O interstitial in a TaN(001)/amorphous SiO2/TaN(001) stack with 4.0 additional O per nm², 3.3 Å deep in the electrode from interface 1, areal density 8.0×10¹³ cm⁻² by PBEsol (remark: one site in one model; not checked against measurements) → E_f at the electrode's EF (O2 molecule reference) -0.57 eV